PET-OMAD-S (machine-learned potential) run on Pt2Pd5 (#12) finished: E_f = -0.03 eV per atom
PBEsol run on TiVCoAl (#216) finished: E_f = -0.32 eV per atom
rVV10 run on FeNb2S6 (#12) finished: E_f = -0.92 eV per atom
r2SCAN+D4 run on Ga6PAs5 (C2) (remark: doubtful: it includes the strain energy of another functional's geometry) finished: E_f = -0.45 eV per atom
HSE06 run on TiPtAu (#129) (remark: doubtful: it includes the strain energy of another functional's geometry) finished: E_f = -0.82 eV per atom
PBEsol run on Ni3AlTe4 (#121) finished: E_f = -0.13 eV per atom
PET-OMat-S (machine-learned potential) run on B2PSb (#160) finished: E_f = 0.14 eV per atom
HSE06 run on CuAg2InTiSe4 (#111) finished: E_f = -0.61 eV per atom
r2SCAN-L run on PdPt3Sn8 (#221) finished: E_f = -0.36 eV per atom
LDA run on BaPdAlSi2 (I-4m2) (remark: doubtful: it includes the strain energy of another functional's geometry) finished: E_f = -0.62 eV per atom
PET-MAD-S 1.6 (machine-learned potential) run on Ti3C (#71) finished: E_f = -0.51 eV per atom
vdW-DF3-opt2 run on ScIn2AlN4 (R3m) (remark: doubtful: it includes the strain energy of another functional's geometry) finished: E_f = -0.74 eV per atom
r2SCAN+SOC run on Ca2PtAu (P21/m) finished: E_f = -0.90 eV per atom
r2SCAN run on CuAgIn12Bi2 (#139) finished: E_f = 0.09 eV per atom
r2SCAN run on ScHfN2 (#166) finished: E_f = -2.12 eV per atom
OFR2 run on Zr2RuOsFe2Sn2 (#111) (remark: doubtful: it includes the strain energy of another functional's geometry) finished: E_f = -0.32 eV per atom